* normal Si–Si bond plus 2 extra H atoms near the interface of SiO₂ with Si₀.₇₅Ge₀.₂₅(001) pseudomorphically strained to Si, z = 1.5 Å into Si₀.₇₅Ge₀.₂₅, with z = 0 at interface 1: HISS (remark: one site in one model; one charge is only metastable; the same calculation in HSE06 missed its lab check) energy of the +2/+1 transition level relative to the valence-band edge of Si₀.₇₅Ge₀.₂₅ -1.13 eV